DFT results

[RPBE] F located at the Σ5 (001) twist grain boundary of bcc Mo, Γ = 1/0.99 atoms/nm² (remark: the same calculation in r2SCAN missed its lab check): segregation energy from a substitutional site in bulk Mo (negative if bound) (most stable site) = -2.15 eV
[LDA] AlN (wurtzite), B content 16.7% of cation sites, (0001)-oriented film at -1% biaxial strain, single Al₄₀B₈N₄₈ special quasirandom structure (remark: not checked against measurements): longitudinal sound speed along c at open circuit = 11.29 km/s
[LAK on r²SCAN geometries] F-43m InAs with [Te_As] = 1.1×10²¹ cm⁻³ (6.25% of As sites), periodic dopant array, charge state q = 0, cell fixed to the undoped r2SCAN+rVV10 lattice, no SOC (remark: not checked against measurements): band velocity relative to the undoped band's (corrected for the array's band folding, at the Fermi surface) = 1, spectral weight kept by the unfolded band (at the Fermi surface) = 97 %, share of the band on Te (at the Fermi surface) = 2.8 %, share of the band on the replaced atom before doping (at the Fermi surface) = 2.9 %
[r²SCAN+rVV10] α-quartz SiO2(10-10) with 7.6 vicinal silanols per nm², etch step (*O)3Si(OH) + HF(g) + NH3(g) → (*O)2SiF(OH) + *OH + NH3(g) (HF breaking the Si-O back bond, with NH3 as the proton's relay), cell area 1.31 nm²: change in the cell's outward dipole (after the step, with any gaseous product gone, from the surface before the step) = 0.09 e Å
[LDA] monoclinic (P21/c) ZrO2 with Gd on 12.5% of the cation sites, Ge on 6.25% of the cation sites and compensating vacancies on 3.12% of the O sites, stress-free, one quasi-random Zr26Gd4Ge2O62 cell (remark: not checked against measurements; the polar phase is strongly distorted): energy relative to the polar Pca21 phase = 7.2 meV per formula unit
[transition-state theory on rev-vdW-DF2//r²SCAN+rVV10] clean Ru(0001), reaction [C4H9S]* + Hf(OiPr)4 → OiPr* + [C4H9S]Hf(OiPr)3 (Hf(OiPr)4 = tetraisopropoxohafnium) at a full inhibitor layer of butanethiol (bound by BuSH → C4H9S* + ½ H2; 5.7 per nm²), lateral cell area 1.57 nm², under 10 Pa of gas (remark: not checked against measurements; a structure isn't fully relaxed; a surface atom is drawn up, over an unknown barrier; an inhibitor lifts off the surface, over an unknown barrier; from a constrained structure, not a true saddle; the final products' energy is unknown; with estimated vibrations): log10 of the net rate per site in s⁻¹, ignoring competing reactions (150 °C) = -80.7, log10 of the net rate per site in s⁻¹, ignoring competing reactions (250 °C) = -66.2, log10 of the net rate per site in s⁻¹, ignoring competing reactions (350 °C) = -56.3
[PBEsol at r²SCAN's lattice] 4H-carborundum [P6₃mc, no. 186], H-N pair (Hᵢ–Nᵢ), 4H polytype, charge 0, Cs symmetry, local vibrational mode: the 3rd highest of 8, mainly a stretch of C-N: harmonic wavenumber = 1284 cm-1
[ωB97M-V//ωB97X-D3(BJ)] the gas-phase dissociation Sn(CH2SiMe3)Cl3 → Sn(CH2SiMe3)Cl2 + Cl (remark: not checked against measurements): bond dissociation energy at 0 K = 3.78 eV